Simulation summary

We ran r2SCAN+rVV10 on aniline adsorbed on diamond(111), with one H on each top C atom (coverage 1.14 per nm², intact) and found that its shortest nonbonded C···H distance between adsorbate C and surface H is 2.92 angstrom.